Simulation summary

When an In atom (bonded to 5 O; to 6 O without the defect; 3.49 Å from the defect) at interstitial H (charge -1; as a hydroxyl; nearest metals In at 2.4 Å, In at 2.5 Å, In at 2.6 Å, In at 2.8 Å and In at 3.1 Å) in amorphous In2O3 is calculated with r2SCAN (remark: such values missed their lab check, which had only other elements; a learned potential made the glass; the structure isn't a minimum in HSE06; metals trap two of the electrons, and in HSE06 such forms are almost never as stable as charge +1; includes a lasting rearrangement of the glass), the ¹¹⁵In C_Q is -152 MHz and the asymmetry η$_{Q}$ of the quadrupole coupling tensor is 0.58.